formula & system & method & minimum adsorbate–surface C–Si distance [Å] & carbon–hydrogen bond length in the adsorbate [Å] \\
\hline
CH adsorbed on the Si-terminated CoSi$_{2}$(111) surface precovered with 16.1 Si atoms/nm² & lateral cell area: 1.12 nm² & rev-vdW-DF2 & 1.90 & 1.10 \\